{"formula": "amorphous copper-nickel-zirconium-boron alloy (43 at.% Cu, 16 at.% Ni, 11 at.% Zr and 30 at.% B)", "xc": "r²SCAN", "remark": "a learned potential made the glass; this method failed its lab check", "total thermal conductivity at 100 K [W/m-K]": 1.93, "total thermal conductivity at 150 K [W/m-K]": 2.74, "total thermal conductivity at 200 K [W/m-K]": 3.51, "total thermal conductivity at 250 K [W/m-K]": 4.27, "total thermal conductivity at 400 K [W/m-K]": 6.53, "total thermal conductivity at 500 K [W/m-K]": 8.02}
{"formula": "amorphous Ni34Zr25Ti24P17", "xc": "r²SCAN", "remark": "a learned potential made the glass; this method failed its lab check", "total thermal conductivity at 600 K [W/m-K]": 7.76}
{"formula": "amorphous tungsten-boron alloy (74 at.% W and 26 at.% B)", "xc": "r²SCAN", "remark": "a learned potential made the glass; this method failed its lab check", "total thermal conductivity at 100 K [W/m-K]": 1.98, "total thermal conductivity at 150 K [W/m-K]": 2.81, "total thermal conductivity at 200 K [W/m-K]": 3.62, "total thermal conductivity at 250 K [W/m-K]": 4.43, "total thermal conductivity at 400 K [W/m-K]": 6.82, "total thermal conductivity at 500 K [W/m-K]": 8.42}
{"formula": "amorphous Mg7Cu3 alloy", "xc": "r²SCAN", "remark": "a learned potential made the glass; this method failed its lab check", "total thermal conductivity at 600 K [W/m-K]": 23.3}
{"formula": "amorphous nickel-hafnium-tantalum alloy (60 at.% Ni, 31 at.% Hf and 9 at.% Ta)", "xc": "r²SCAN", "remark": "a learned potential made the glass; some cells are partly ordered; this method failed its lab check", "total thermal conductivity at 100 K [W/m-K]": 1.80, "total thermal conductivity at 150 K [W/m-K]": 2.54, "total thermal conductivity at 200 K [W/m-K]": 3.26, "total thermal conductivity at 250 K [W/m-K]": 3.98, "total thermal conductivity at 400 K [W/m-K]": 6.12, "total thermal conductivity at 500 K [W/m-K]": 7.55}
{"formula": "amorphous copper-silicon alloy (61 at.% Cu and 39 at.% Si)", "xc": "r²SCAN", "remark": "a learned potential made the glass; some cells are partly ordered; this method failed its lab check", "total thermal conductivity at 600 K [W/m-K]": 11.2}
{"formula": "amorphous titanium-calcium-lanthanum-tungsten alloy (58 at.% Ti, 24 at.% Ca, 12 at.% La and 6 at.% W)", "xc": "r²SCAN", "remark": "a learned potential made the glass; the alloy has partly unmixed; this method failed its lab check", "total thermal conductivity at 600 K [W/m-K]": 7.82}
{"formula": "amorphous Ni50B35W15", "xc": "r²SCAN", "remark": "a learned potential made the glass; this method failed its lab check", "total thermal conductivity at 100 K [W/m-K]": 1.88, "total thermal conductivity at 150 K [W/m-K]": 2.69, "total thermal conductivity at 200 K [W/m-K]": 3.45, "total thermal conductivity at 250 K [W/m-K]": 4.19, "total thermal conductivity at 400 K [W/m-K]": 6.36, "total thermal conductivity at 500 K [W/m-K]": 7.82}
{"formula": "amorphous Ca54B24Si15Zr7", "xc": "r²SCAN", "remark": "a learned potential made the glass; this method failed its lab check", "total thermal conductivity at 100 K [W/m-K]": 1.08, "total thermal conductivity at 150 K [W/m-K]": 1.49, "total thermal conductivity at 200 K [W/m-K]": 1.87, "total thermal conductivity at 250 K [W/m-K]": 2.24, "total thermal conductivity at 400 K [W/m-K]": 3.31, "total thermal conductivity at 500 K [W/m-K]": 4.03}
{"formula": "amorphous WZr alloy", "xc": "r²SCAN", "remark": "a learned potential made the glass; this method failed its lab check", "total thermal conductivity at 100 K [W/m-K]": 2.06, "total thermal conductivity at 150 K [W/m-K]": 2.93, "total thermal conductivity at 200 K [W/m-K]": 3.78, "total thermal conductivity at 250 K [W/m-K]": 4.62, "total thermal conductivity at 400 K [W/m-K]": 7.15, "total thermal conductivity at 500 K [W/m-K]": 8.86}
{"formula": "amorphous molybdenum-nickel-tungsten alloy (46 at.% Mo, 27 at.% Ni and 27 at.% W)", "xc": "r²SCAN", "remark": "a learned potential made the glass; this method failed its lab check", "total thermal conductivity at 600 K [W/m-K]": 12.8}
{"formula": "amorphous nickel-iridium-tantalum alloy (52 at.% Ni, 39 at.% Ir and 9 at.% Ta)", "xc": "r²SCAN", "remark": "a learned potential made the glass; some cells are partly ordered; this method failed its lab check", "total thermal conductivity at 100 K [W/m-K]": 2.85, "total thermal conductivity at 150 K [W/m-K]": 4.12, "total thermal conductivity at 200 K [W/m-K]": 5.37, "total thermal conductivity at 250 K [W/m-K]": 6.61, "total thermal conductivity at 400 K [W/m-K]": 10.4, "total thermal conductivity at 500 K [W/m-K]": 12.9}
{"formula": "amorphous Ni57Zn43", "xc": "r²SCAN", "remark": "a learned potential made the glass; some cells are partly ordered; this method failed its lab check", "total thermal conductivity at 600 K [W/m-K]": 18.8}
{"formula": "amorphous Ni7B3 alloy", "xc": "r²SCAN", "remark": "a learned potential made the glass; this method failed its lab check", "total thermal conductivity at 600 K [W/m-K]": 14.3}
{"formula": "amorphous Zr67Cu28Al5", "xc": "r²SCAN", "remark": "a learned potential made the glass; this method failed its lab check", "total thermal conductivity at 100 K [W/m-K]": 1.96, "total thermal conductivity at 150 K [W/m-K]": 2.76, "total thermal conductivity at 200 K [W/m-K]": 3.54, "total thermal conductivity at 250 K [W/m-K]": 4.31, "total thermal conductivity at 400 K [W/m-K]": 6.62, "total thermal conductivity at 500 K [W/m-K]": 8.17}
{"formula": "amorphous CuMo alloy", "xc": "r²SCAN", "remark": "a learned potential made the glass; the alloy has partly unmixed; some cells are partly ordered; this method failed its lab check", "total thermal conductivity at 100 K [W/m-K]": 2.59, "total thermal conductivity at 150 K [W/m-K]": 3.68, "total thermal conductivity at 200 K [W/m-K]": 4.71, "total thermal conductivity at 250 K [W/m-K]": 5.73, "total thermal conductivity at 400 K [W/m-K]": 8.79, "total thermal conductivity at 500 K [W/m-K]": 10.8}
{"formula": "amorphous Ni52Hf35Al13", "xc": "r²SCAN", "remark": "a learned potential made the glass; some cells are partly ordered; this method failed its lab check", "total thermal conductivity at 600 K [W/m-K]": 8.72}
{"formula": "amorphous nickel-tungsten-boron alloy (63 at.% Ni, 20 at.% W and 17 at.% B)", "xc": "r²SCAN", "remark": "a learned potential made the glass; this method failed its lab check", "total thermal conductivity at 600 K [W/m-K]": 11.2}
{"formula": "amorphous zirconium-iridium-silicon-phosphorus alloy (56 at.% Zr, 14 at.% Ir, 5 at.% Si and 25 at.% P)", "xc": "r²SCAN", "remark": "a learned potential made the glass; this method failed its lab check", "total thermal conductivity at 100 K [W/m-K]": 1.39, "total thermal conductivity at 150 K [W/m-K]": 1.97, "total thermal conductivity at 200 K [W/m-K]": 2.53, "total thermal conductivity at 250 K [W/m-K]": 3.08, "total thermal conductivity at 400 K [W/m-K]": 4.75, "total thermal conductivity at 500 K [W/m-K]": 5.89}
{"formula": "amorphous nickel-gold-phosphorus alloy (44 at.% Ni, 31 at.% Au and 25 at.% P)", "xc": "r²SCAN", "remark": "a learned potential made the glass; the alloy has partly unmixed; this method failed its lab check", "total thermal conductivity at 600 K [W/m-K]": 9.88}
{"formula": "amorphous zirconium-tantalum-boron alloy (60 at.% Zr, 14 at.% Ta and 26 at.% B)", "xc": "r²SCAN", "remark": "a learned potential made the glass; this method failed its lab check", "total thermal conductivity at 600 K [W/m-K]": 8.76}
{"formula": "amorphous nickel-silicon alloy (67 at.% Ni and 33 at.% Si)", "xc": "r²SCAN", "remark": "a learned potential made the glass; this method failed its lab check", "total thermal conductivity at 600 K [W/m-K]": 11.6}
{"formula": "amorphous zirconium-hafnium-phosphorus alloy (53 at.% Zr, 34 at.% Hf and 13 at.% P)", "xc": "r²SCAN", "remark": "a learned potential made the glass; some cells are partly ordered; this method failed its lab check", "total thermal conductivity at 600 K [W/m-K]": 8.91}
{"formula": "amorphous nickel-gold-boron alloy (61 at.% Ni, 22 at.% Au and 17 at.% B)", "xc": "r²SCAN", "remark": "a learned potential made the glass; the alloy has partly unmixed; this method failed its lab check", "total thermal conductivity at 100 K [W/m-K]": 3.17, "total thermal conductivity at 150 K [W/m-K]": 4.60, "total thermal conductivity at 200 K [W/m-K]": 6.01, "total thermal conductivity at 250 K [W/m-K]": 7.41, "total thermal conductivity at 400 K [W/m-K]": 11.6, "total thermal conductivity at 500 K [W/m-K]": 14.4}
{"formula": "amorphous molybdenum-silicon alloy (67 at.% Mo and 33 at.% Si)", "xc": "r²SCAN", "remark": "a learned potential made the glass; some cells are partly ordered; this method failed its lab check", "total thermal conductivity at 600 K [W/m-K]": 10.1}
{"formula": "amorphous tungsten-boron alloy (76 at.% W and 24 at.% B)", "xc": "r²SCAN", "remark": "a learned potential made the glass; this method failed its lab check", "total thermal conductivity at 600 K [W/m-K]": 9.97}
{"formula": "amorphous Cu3Y alloy", "xc": "r²SCAN", "remark": "a learned potential made the glass; this method failed its lab check", "total thermal conductivity at 600 K [W/m-K]": 13.1}
{"formula": "amorphous Ca2Zr2Cu alloy", "xc": "r²SCAN", "remark": "a learned potential made the glass; the alloy has partly unmixed; this method failed its lab check", "total thermal conductivity at 100 K [W/m-K]": 1.74, "total thermal conductivity at 150 K [W/m-K]": 2.49, "total thermal conductivity at 200 K [W/m-K]": 3.22, "total thermal conductivity at 250 K [W/m-K]": 3.94, "total thermal conductivity at 400 K [W/m-K]": 6.10, "total thermal conductivity at 500 K [W/m-K]": 7.54}
{"formula": "amorphous nickel-boron alloy (63 at.% Ni and 37 at.% B)", "xc": "r²SCAN", "remark": "a learned potential made the glass; this method failed its lab check", "total thermal conductivity at 600 K [W/m-K]": 10.9}
{"formula": "amorphous molybdenum-nickel-niobium alloy (72 at.% Mo, 16 at.% Ni and 12 at.% Nb)", "xc": "r²SCAN", "remark": "a learned potential made the glass; some cells are partly ordered; this method failed its lab check", "total thermal conductivity at 100 K [W/m-K]": 2.82, "total thermal conductivity at 150 K [W/m-K]": 4.02, "total thermal conductivity at 200 K [W/m-K]": 5.16, "total thermal conductivity at 250 K [W/m-K]": 6.28, "total thermal conductivity at 400 K [W/m-K]": 9.67, "total thermal conductivity at 500 K [W/m-K]": 12.0}
{"formula": "amorphous titanium-calcium-tungsten alloy (70 at.% Ti, 24 at.% Ca and 6 at.% W)", "xc": "r²SCAN", "remark": "a learned potential made the glass; the alloy has partly unmixed; this method failed its lab check", "total thermal conductivity at 100 K [W/m-K]": 1.57, "total thermal conductivity at 150 K [W/m-K]": 2.21, "total thermal conductivity at 200 K [W/m-K]": 2.82, "total thermal conductivity at 250 K [W/m-K]": 3.40, "total thermal conductivity at 400 K [W/m-K]": 5.16, "total thermal conductivity at 500 K [W/m-K]": 6.36}
{"formula": "amorphous tungsten-titanium-zinc alloy (57 at.% W, 35 at.% Ti and 8 at.% Zn)", "xc": "r²SCAN", "remark": "a learned potential made the glass; some cells are partly ordered; this method failed its lab check", "total thermal conductivity at 100 K [W/m-K]": 1.97, "total thermal conductivity at 150 K [W/m-K]": 2.81, "total thermal conductivity at 200 K [W/m-K]": 3.60, "total thermal conductivity at 250 K [W/m-K]": 4.39, "total thermal conductivity at 400 K [W/m-K]": 6.73, "total thermal conductivity at 500 K [W/m-K]": 8.32}